Calculated properties

Calculations on LiCaN [Pnma, No. 62] (+2% equibiaxial strain in (001), other strain components zero) with DFT (PBEsol) yield a lowest q = 0 optical phonon frequency ν_opt (minus sign if imaginary) of 136.7 cm^-1, a ⟨ε_∞⟩ of 5.992 and a mean long-wavelength refractive index of 2.448.

Calculations on ordered GaSe₀.₇₅S₀.₂₅ [P3m1, No. 156] (biaxially strained by -1.2% in the (0001) plane) with PBE+D3(BJ) yield a lowest q = 0 optical phonon frequency ν_opt (minus sign if imaginary) of 20.68 cm^-1.

With rigid-ion Morse (force field), we obtain for BaSc₂SnO₆ [P4/mmm, No. 123] a lowest q = 0 optical phonon frequency ν_opt (minus sign if imaginary) of -182.6 cm^-1.

Calculations on Ga₃PAs₂ [Cm, No. 8] (uniaxial ε_[010] = +2%, ε_⊥ = 0) with GFN1-xTB (tight binding) yield a lowest q = 0 optical phonon frequency ν_opt (minus sign if imaginary) of 55.58 cm^-1.